Computed values

[CeBr(H2O)8]²⁺(aq), tricapped trigonal prismatic, doublet
functional: ωB97M-V/SMD//B3LYP-D4 with no outer waters
intrinsic atomic orbital charge on Ce: 1.41 e
intrinsic atomic orbital charge on the Br ligand: -0.68 e
mean intrinsic atomic orbital charge per water ligand: 0.16 e
intrinsic atomic orbital charge on the most positive H: 0.428 e
spin population on Ce: 1.01

aqueous [Ce(H3SiO4)(H2O)7]²⁺, dodecahedral, doublet, ligand bound by 1 O, protonated at O ×3; ligand, in any protonation state: silicate
functional: ωB97M-V/SMD//B3LYP-D4 with no outer waters
intrinsic atomic orbital charge on Ce: 1.48 e
intrinsic atomic orbital charge on the H3SiO4 ligand: -0.50 e
mean intrinsic atomic orbital charge per water ligand: 0.15 e
intrinsic atomic orbital charge on the most positive H: 0.429 e
spin population on Ce: 1.01

[CeCl2(H2O)6]²⁺(aq), SAPR coordination, 2S+1 = 1
functional: ωB97M-V/SMD//B3LYP-D4 with no outer waters
intrinsic atomic orbital charge on Ce: 1.23 e
mean intrinsic atomic orbital charge per Cl ligand: -0.34 e
mean intrinsic atomic orbital charge per water ligand: 0.24 e
intrinsic atomic orbital charge on the most positive H: 0.442 e

aqueous-phase [CeF5(H2O)2]−, pentagonal-bipyramidal environment, total spin 0
functional: ωB97M-V/SMD//B3LYP-D4 with no outer waters
intrinsic atomic orbital charge on Ce: 1.34 e
mean intrinsic atomic orbital charge per F ligand: -0.53 e
mean intrinsic atomic orbital charge per water ligand: 0.15 e
intrinsic atomic orbital charge on the most positive H: 0.425 e

aqueous-phase [Ce(C2H4NO2)2(H2O)5]+, tricapped trigonal prismatic, doublet, ligand bound by 2 amine N and 2 carboxyl O; ligand, in any protonation state: glycinate
functional: ωB97M-V/SMD//B3LYP-D4 with no outer waters
intrinsic atomic orbital charge on Ce: 1.36 e
mean intrinsic atomic orbital charge per glycinate ligand: -0.56 e
mean intrinsic atomic orbital charge per water ligand: 0.15 e
intrinsic atomic orbital charge on the most positive H: 0.426 e
spin population on Ce: 1.01